Relaxed structures from a DFT study of N on O's site near the interface of amorphous HfO2 on amorphous SiO2

They can include metastable forms and reference structures, such as a clean host or a free molecule. Learned potentials proposed many of the starting structures, and made any amorphous part.

A periodic cell (Hf80NO299Si70, charge -1), relaxed in HSE06:
450
Lattice="11 11 0 -11 11 0 0 0 24.3671" pbc="T T T"
O -3.978 14.681 0.047
Hf -2.977 7.35 0.145
O 7.033 14.679 0.076
Hf -7.65 10.776 0.227
Hf 3.259 10.768 0.24
Si -2.997 13.39 0.162
Si 7.981 13.359 0.19
Hf -2.986 18.357 0.191
O 0.741 8.693 0.45
O 1.192 3.27 0.564
O 1.16 14.295 0.576
O 0.844 19.77 0.645
Hf -6.67 7.6 0.914
Hf 4.298 7.617 0.887
O -3.942 12.271 0.921
O 7.006 12.251 0.924
O -1.705 2.796 1.074
Hf -0.417 4.62 1.147
O -1.697 13.826 1.067
O -4.752 8.03 1.199
O 6.204 8.024 1.217
Hf -0.442 15.665 1.173
Hf -0.225 10.301 1.261
O -9.307 11.283 1.301
O 1.545 11.271 1.272
O -1.967 8.728 1.382
O -2.286 5.834 1.482
Hf -3.714 10.116 1.472
Hf 7.268 10.081 1.513
O -1.999 19.695 1.451
Hf -0.147 21.458 1.459
O -2.308 16.846 1.557
O -7.447 9.336 1.849
O 3.396 9.289 1.861
O -6.969 11.934 1.862
O 3.94 11.885 1.876
O 8.993 11.144 1.986
O -1.936 11.161 1.972
Hf -8.729 13.13 2.062
Hf 2.193 13.119 2.087
O 0.651 5.856 2.285
O 0.636 16.903 2.302
O 3.446 6.716 2.474
O -6.839 14.411 2.536
O 4.179 14.378 2.492
O 3.42 17.731 2.478
Hf 5.636 12.947 2.692
Hf -5.327 12.997 2.707
O 0.128 1.316 2.893
O 0.208 9.091 2.931
O -5.118 10.842 2.929
O 5.816 10.79 2.926
O 0.206 12.575 2.999
O -3.598 14.04 3.007
O 7.36 14.002 2.966
O 0.177 20.149 3.047
Hf -1.776 1.877 3.114
Hf -1.74 12.918 3.108
O -1.198 4.122 3.21
Hf -3.118 4.958 3.205
Hf 1.636 7.612 3.231
O -1.162 15.141 3.243
O 7.52 9.124 3.336
O -3.442 9.159 3.282
Hf -3.098 16.005 3.329
Hf 1.604 18.646 3.258
O 1.46 3.424 3.396
Hf -1.659 8.284 3.411
O 1.639 14.561 3.417
Hf -7.239 10.493 3.491
Hf 3.702 10.465 3.5
Hf -1.672 19.287 3.486
O -5.041 5.495 3.607
Hf 3.969 16.07 3.648
Hf 4.054 5.126 3.703
O -5.003 16.522 3.655
O -8.446 12.032 3.902
O 2.531 12.016 3.927
Hf 0.387 4.97 4.322
O -2.67 6.671 4.298
Hf 0.396 16.017 4.35
O -0.084 7.097 4.4
O -8.214 8.806 4.427
O -2.777 11.609 4.361
O 8.171 11.585 4.367
O -2.628 17.684 4.448
O -0.079 18.11 4.442
O 2.738 8.768 4.458
O 2.193 5.979 4.587
O -5.651 12.724 4.623
O 5.331 12.696 4.621
O 2.2 17.017 4.611
Hf -4.288 10.117 4.847
Hf 6.66 10.086 4.875
Hf 1.127 1.961 4.996
Hf 1.115 13.014 4.998
O -0.996 2.326 5.15
O -6.277 10.2 5.202
O 4.673 10.168 5.204
O -1.014 13.374 5.229
O 3.881 3.898 5.32
O -1.715 9.076 5.3
O 3.919 14.917 5.32
O -3.35 4.433 5.411
O -4.829 8.198 5.443
O -1.728 20.093 5.37
O 6.143 8.165 5.502
O -3.352 15.458 5.514
O 4.482 6.289 5.605
O 4.493 17.33 5.552
Hf -4.452 6.242 5.659
O -10.706 11.17 5.711
O 0.278 11.202 5.694
O 1.284 3.874 5.808
O 1.297 14.899 5.819
Hf -4.427 17.235 5.91
O -0.82 5.292 6.006
Hf -6.859 8.402 6.121
Hf 4.107 8.378 6.124
Hf 9.209 11.325 6.078
Hf -1.797 11.418 6.107
O -0.8 16.308 6.061
Hf -1.159 7.298 6.211
Hf -6.542 13.224 6.345
Hf 4.462 13.223 6.347
Hf -1.179 18.287 6.338
Hf -1.917 3.618 6.56
Hf 2.761 5.165 6.584
O -8.559 12.66 6.61
O 2.441 12.666 6.616
Hf 2.798 16.177 6.578
O -3.684 10.705 6.685
O 7.297 10.662 6.704
Hf -1.898 14.67 6.666
O -2.945 6.789 7.038
O 0.458 8.059 7.122
O 8.392 12.834 7.139
O 0.551 19.059 7.06
Hf 0.813 10.105 7.232
O -2.616 12.882 7.212
O -2.933 17.81 7.208
O -8.199 9.744 7.327
O 2.755 9.728 7.33
Hf 0.84 21.084 7.27
O 3.176 7.027 7.475
O -6.099 11.586 7.537
O 4.883 11.587 7.525
O 3.217 18.032 7.471
O -5.077 13.911 7.588
O 5.942 13.897 7.593
O 9.812 10.333 7.768
O -1.196 10.352 7.768
O 3.437 3.706 7.93
O -5.901 8.776 7.882
O 5.052 8.804 7.865
O 3.462 14.688 7.931
O 0.021 3.069 8.006
O 1.252 5.536 8.007
O 0.031 14.085 8.027
O 1.333 16.488 8
O -5.161 5.777 8.068
O -5.151 16.781 8.088
Hf 6.769 11.994 8.223
Hf -4.234 12.011 8.254
Hf 1.849 2.276 8.496
O -2.185 4.274 8.459
Hf 1.855 13.265 8.5
O -2.154 15.324 8.581
O -10.098 11.507 8.698
O 0.893 11.49 8.689
Hf 1.675 18.411 8.746
Hf 1.667 7.439 8.786
Hf -3.21 6.048 8.931
Hf -6.969 10.349 8.935
Hf 4.02 10.351 8.938
O -0.982 17.62 8.963
Hf -0.168 4.656 9.218
O -1.211 6.517 9.249
Hf -5.847 15.048 9.226
Hf 5.13 15.02 9.249
Hf -6.101 7.379 9.308
Hf 4.889 7.381 9.262
Hf -0.109 15.667 9.252
Hf -3.042 17.135 9.282
O -7.658 12.288 9.499
O 3.337 12.282 9.517
O 0.47 19.998 9.5
O 6.872 7.75 9.628
O -7.81 8.492 9.643
O 3.171 8.513 9.64
O 0.418 8.96 9.578
O -4.895 10.464 9.587
O 6.075 10.498 9.587
O 8.444 12.155 9.632
Hf -0.895 10.824 9.748
Hf 10.111 10.861 9.726
O -2.55 12.131 9.672
O -4.07 7.61 9.793
O 3.811 5.797 9.923
O 3.853 16.774 9.943
O -5.004 13.219 10.034
O 5.982 13.227 10.055
O -4.101 4.641 10.182
O -4.123 15.63 10.231
O 1.403 3.571 10.264
O 1.442 14.539 10.292
O 1.115 17.229 10.428
O 1.077 6.294 10.48
O 9.097 9.326 10.61
Hf -2.98 13.933 10.589
Hf 7.988 13.924 10.576
O -1.936 9.283 10.652
Hf -0.588 18.686 10.785
O -1.15 3.729 10.876
Hf -0.587 7.691 10.889
Hf 7.072 9.352 10.939
O -1.094 14.656 10.897
Hf -3.948 9.359 10.978
O 4.016 14.638 11.031
O -6.989 14.652 10.996
O -0.164 0.942 11.164
O 5.113 8.329 11.236
O -0.129 11.886 11.173
O -5.88 8.351 11.283
O -7.087 10.603 11.257
O 3.905 10.582 11.287
N -2.204 17.539 11.326
Hf 2.627 5.087 11.432
Hf -6.782 12.686 11.376
Hf 4.227 12.659 11.394
Hf 2.627 16.081 11.444
Hf 0.291 2.663 11.877
O -2.017 6.658 11.901
Hf 0.336 13.605 11.906
O 7.361 10.869 12.143
Si -6.831 9.317 12.196
Si 4.209 9.285 12.197
O -3.675 10.862 12.192
O -8.611 12.915 12.335
O 2.415 12.882 12.376
O -3.116 13.411 12.438
O 7.873 13.421 12.43
O 0.431 18.665 12.445
O 0.366 7.922 12.571
O 7.248 8.109 12.809
O 5.465 12.539 12.909
O -5.549 12.573 12.897
Si -2.662 17.837 12.908
O 1.054 4.39 12.956
O 3.52 5.907 13.002
O -3.753 8.199 12.975
O -8.129 8.734 12.955
O 2.963 8.689 13.038
Si -3.991 12.184 13.05
Si 7.03 12.163 13.03
O 1.033 15.349 13.014
O 3.511 16.931 13.007
Si -2.595 7.074 13.322
O -5.823 9.721 13.436
O 5.269 9.666 13.399
O 0.339 2.003 13.775
Si -9.156 12.459 13.823
O 0.366 12.927 13.806
O -3.31 16.663 13.836
O -9.124 10.883 13.947
Si 1.88 12.415 13.867
O -1.595 18.539 13.94
O 1.973 10.842 14.008
Si 0.018 18.492 13.977
Si 0.069 7.629 14.116
Si 6.266 8.582 14.058
O -1.329 4.174 14.248
O -3.264 5.875 14.163
Si -4.829 8.679 14.151
O -1.535 7.826 14.296
Si -8.834 9.363 14.289
Si 0.266 4.58 14.407
Si 4.367 6.021 14.362
O 5.467 7.233 14.391
Si 2.327 9.344 14.389
O -1.32 15.172 14.424
Si 4.335 17.058 14.379
O -5.627 7.324 14.471
Si 0.28 15.557 14.485
O 0.427 6.162 14.644
O -3.553 11.925 14.587
O 7.497 11.881 14.552
O -5.976 15.556 14.613
O 5.093 15.635 14.595
O 0.461 17.142 14.721
O 0.783 19.684 14.75
O 0.992 8.645 14.95
O -8.189 13.129 14.905
O 2.844 13.1 14.943
Si -2.565 4.773 15.126
Si -2.658 15.835 15.078
O 7.192 9.298 15.174
O -3.907 9.395 15.273
O -7.799 9.283 15.516
O 3.394 9.324 15.601
O -3.748 3.83 15.733
Si -3.242 10.843 15.719
Si 7.678 10.783 15.695
O -3.792 14.846 15.727
O 3.462 17.27 15.746
O 0.732 3.917 15.807
O 3.562 6.339 15.753
O 0.78 14.883 15.87
Si -5.407 14.869 15.97
Si 5.64 14.932 15.95
O -1.667 10.906 16.144
O 9.183 10.877 16.308
O -6.056 13.408 16.296
O 5.02 13.468 16.256
O -2.162 16.778 16.316
O -1.837 5.443 16.399
Si -7.616 12.976 16.402
Si 3.49 12.985 16.412
O 0.263 1.473 16.818
O 0.426 12.4 16.848
O 6.714 11.148 16.93
O -7.954 11.5 16.941
Si -7.636 9.931 16.976
O 3.291 11.513 17.008
Si 0.881 2.968 17.099
Si 3.39 9.923 17.094
O -3.95 11.232 17.109
Si 0.992 13.918 17.141
Si 4.323 6.22 17.186
O -5.956 15.761 17.227
O 5.082 15.828 17.203
Si 4.153 17.166 17.21
O 2.479 2.913 17.371
O 5.586 7.215 17.376
O -6.111 9.886 17.388
Si -0.899 11.622 17.392
O 2.592 13.909 17.394
O -5.806 7.355 17.548
Si 9.997 11.68 17.46
O 4.767 9.63 17.829
Si -2.04 16.777 17.925
Si -2.113 5.722 17.953
O -8.514 9.067 18.01
O 2.32 9.145 18.022
O -3.477 6.505 18.094
Si -4.796 10.34 18.127
Si 6.171 10.292 18.163
O -1.753 12.76 18.19
O 9.117 12.825 18.226
O 3.263 6.616 18.337
O 3.02 17.407 18.344
O 0.133 3.484 18.452
O -0.91 6.607 18.522
O 7.101 9.022 18.532
O -0.578 10.519 18.539
O 0.269 14.395 18.514
O -2.173 15.277 18.48
O -0.701 17.512 18.459
Si -4.607 7.47 18.619
O -4.047 8.983 18.593
O 10.433 10.652 18.636
O -3.234 17.536 18.637
Si 6.528 7.51 18.654
O -2.311 4.352 18.771
Si -1.254 14.079 18.99
Si -1.336 3.114 19.055
Si 2.599 7.919 19.058
Si 2.634 18.836 19.052
O -5.068 11.231 19.431
O 6.018 11.257 19.426
O 1.214 7.466 19.669
O 1.243 18.628 19.779
Si -0.34 7.219 19.887
Si -0.3 18.226 19.855
O -5.047 7.029 20.117
O 5.799 7.222 20.062
Si -1.084 10.218 20.051
Si 9.919 10.207 20.111
O -7.283 8.307 20.173
O -1.112 19.597 20.154
O 3.529 8.433 20.297
O -1.057 8.623 20.265
O -2.58 10.764 20.304
O 8.44 10.764 20.418
Si -3.993 11.478 20.601
O -1.392 13.93 20.608
O -1.357 2.862 20.668
Si 7.021 11.479 20.653
O -3.82 13.062 20.762
O 7.183 13.065 20.809
O -0.562 6.155 21.093
Si -6.241 7.496 21.112
Si 4.646 7.591 21.12
O -0.108 10.973 21.106
O -0.524 17.207 21.103
O -0.102 21.851 21.232
Si -2.667 2.834 21.632
Si -2.69 13.865 21.584
O 3.897 6.275 21.685
O 3.937 17.247 21.717
O -4.634 10.896 21.946
O -3.221 4.3 21.998
O 6.317 10.896 21.967
O -3.267 15.322 21.955
O -5.579 8.452 22.258
O 5.362 8.464 22.3
O 1.012 7.513 22.542
O 0.991 1.863 22.599
Si -0.354 6.578 22.647
Si 0.403 11.355 22.584
O 0.964 12.891 22.594
Si -10.57 11.325 22.675
O -5.836 15.236 22.675
O 5.184 15.198 22.691
Si -0.387 17.625 22.67
O 0.973 18.563 22.678
O 2.565 4.117 22.768
O 2.574 15.114 22.797
Si 3.84 5.152 22.864
O 1.698 10.297 22.898
Si 3.867 16.123 22.898
Si -4.846 9.71 22.982
Si 6.099 9.721 23.02
O -9.259 10.294 22.993
O 8.528 13.038 23.046
O -2.461 13.086 23.008
O -1.596 7.44 23.141
Si -4.342 15.631 23.139
O -1.646 18.474 23.142
Si -4.325 4.61 23.152
Si 1.958 2.808 23.513
Si 1.569 8.687 23.463
Si 1.926 13.819 23.533
O -4.229 6.14 23.561
O -4.232 17.148 23.585
Si 1.585 19.702 23.607
O -0.221 5.349 23.698
O -0.28 16.385 23.717
O 3.144 8.634 23.832
O -3.486 9.339 23.777
O 7.459 9.35 23.819
O -0.598 11.017 23.77
O -7.814 8.611 23.866
O 10.474 11.047 23.913
O -7.902 12.825 24.113
O 3.04 12.807 24.136
O -5.714 10.31 24.222
O 5.197 10.3 24.244
O 3.885 5.942 24.262
O 3.93 16.911 24.294
